With DFT (r2SCAN), we obtain for Sr$_{4}$TiTa$_{3}$O$_{12}$ (Cmmm, orthorhombic) a lowest plasma energy ħω_p over all polarisations of 4.12 eV, a ratio of the two largest principal plasma energies (smaller/larger) of 0.99, a solar absorptivity of a planar surface of 42 %, a T$_{vis}$ (daylight, 10 nm thick film) of 95 %, a LSPR quality factor −ε′/ε″ (λ = 633 nm) of 2.18 and a spectral reflectance at 633 nm of 65 %.

With r2SCAN+rVV10, we obtain for BST50 (R3m, rhombohedral) an incompressibility of 143 GPa.

With DFT (r2SCAN), we obtain for CoNiSi$_{4}$ (R$\bar{3}$m, rhombohedral) a magnetic moment of 0.00 μB/atom.

With DFT (PBEsol), we obtain for Li$_{2}$In$_{3}$Ge$_{3}$ (001) (I$\bar{4}$m2, tetragonal) a specific surface energy of 0.70 J/m2.

With Boltzmann equation in the hybrid HSE06, we obtain for yttrium oxide (R$\bar{3}$, rhombohedral) (temperature: 300) an average κ$_{L}$ at 300 K (HSE06, BTE) of 10.92 W/(m K), a phonon thermal conductivity κ$_{ph}$ at 300 K in the direction of poorest heat conduction, calculated with HSE06 of 10.6 W/(m K), a ratio of maximum to minimum directional lattice thermal conductivity at 300 K from the Boltzmann transport equation with HSE06 of 1.05, a mean relative phonon linewidth at 300 K (BTE, HSE06) of 1.60 % and a κ$_{C}$/(κ$_{P}$ + κ$_{C}$) at 300 K (phonon BTE, HSE06) of 5.00 %. Experiment gives Y2O3 (Ia-3) a thermal conductivity of 14 W/(m K) (293 K).

Calculations on CuBe$_{3}$BS$_{5}$ (501) (C222$_{1}$, orthorhombic) with DFT (r2SCAN) yield a specific surface energy of 0.65 J/m2.

With HSE06+D3, we obtain for CsAgCdTeSe (Pnma) an enthalpy of formation of -0.75 eV per atom.

Calculations on Hf$_{2}$TiGeO$_{8}$ (I$\bar{4}$, tetragonal) with DFT (r2SCAN) yield an elastic shear modulus of 62 GPa and an elastic modulus (E) of 170 GPa.